missing O atom with N added, near the boundary of amorphous SiO2 on amorphous InGaZnO4 (model 2), z = 2.3 Å into amorphous InGaZnO4, with z = 0 at interface 1 by DFT (r2SCAN) (remark: one site in one model; a metastable level in HSE06; the glass itself may hold the carrier; includes a wider rearrangement of the stack; the same calculation in HSE06 missed its lab check) => (+2/+1) charge transition level above the a-InGaZnO4 VBM 0.69 eV
B1 lead selenide, point defect As_{Se} by DD-RSH-CAM + a hydrogenic model with r²SCAN's band mass (remark: spin-orbit coupling matters here, and is left out; this method missed its lab check) => acceptor ionization energy (0/-1) 0.00 eV, Ec − ε(0/-1) 0.54 eV
*Al(CH3)3 decomposition to *Al(CH3)2 + *CH3 over the Al-terminated (110) facet of Al3Ti already covered by 17.9 Ti adatoms per nm², supercell area of 1.4 nm² by harmonic transition-state theory on RPBE//rev-vdW-DF2 (remark: the surface itself rearranges; the program warned about an electronic state; the layer rearranges into a lower form than its reference; no saddle was found on the path) => log10 kb (s⁻¹ per site, unit coverages) at 300 °C 1.2
Ta substituting for Ni at the Σ3 (112)[1-10] symmetric tilt grain boundary in CsCl-type NiAl, substituting for Ni 1.3 Å from the boundary plane, one solute atom per 0.80 nm² by DFT (r2SCAN) (remark: not checked against measurements) => ΔE_seg from a substitutional site in bulk NiAl (negative = attractive) -0.56 eV
CuI (copper(I) iodide) (space group No. 216), pure shear stress on the (111) plane in the [11-2] direction by RPBE (remark: not checked against measurements; another distortion may set in much earlier) => engineering shear strain γ at the ideal shear strength 36.8 %
Si-Ge bond oxidation in an aqueous medium with HO2⁻ as the oxidant (SiGe represented by a Si(GeH3)(SiH3)(OH)-GeH3 cluster), extra explicit H2O: 3, etchant: 1 mol/L, reaction type: multistep oxidation by ωB97M-V/C-PCM//B3LYP-D4 (remark: this method missed its lab check) => Gibbs energy change ΔG for forming the prereaction complex from the separated reactants at 25 °C -20.1 kJ mol⁻¹, ΔG‡(TS1) vs. separated reactants (Si–O formation, 25 °C) 11.0 kJ mol⁻¹, ΔG of the adduct intermediate with respect to the separate reactants at 25 °C -14.7 kJ mol⁻¹, TS2 free energy at 25 °C referenced to infinitely separated reactants (Ge-O bond making, Si-Ge and O-O bond breaking, H transfer) 4.8 kJ mol⁻¹, Gibbs free energy of the product complex relative to the separated reactants at 25 °C -451.5 kJ mol⁻¹
antipolar orthorhombic (Pbca) ZrO2 with N on 3.12% of the anion sites and H on 3.12% of the anion sites, stress-free, Zr32O60N2H2 cell by HSE06 on r²SCAN+rVV10 geometries (remark: not checked against measurements) => energy difference from the polar Pca2_1 phase, E − E(Pca2_1) -6.0 meV per formula unit
LaCl3(10-10), ligand transfer Cl* + Hhfac → hfac* + HCl, which hands hfac to a top La atom (originally bonded to 8 Cl), 1.96 nm² cell by transition-state theory on rev-vdW-DF2//r²SCAN+rVV10 (remark: r2SCAN+rVV10 missed its lab check on barriers; the products lie above the transition state) => log10 of the rate per empty site in s⁻¹ for gas-phase reactant at 1 Torr crossing the barrier at 150 °C 3.3, log10 of the rate per empty site in s⁻¹ for gas-phase reactant at 1 Torr crossing the barrier at 250 °C 2.7, log10 of the rate per empty site in s⁻¹ for gas-phase reactant at 1 Torr crossing the barrier at 350 °C 2.3, log10 of the first-order rate constant in s⁻¹ for reaction of the adsorbed reactant at 150 °C 7.7, log10 of the first-order rate constant in s⁻¹ for reaction of the adsorbed reactant at 250 °C 8.7, log10 of the first-order rate constant in s⁻¹ for reaction of the adsorbed reactant at 350 °C 9.4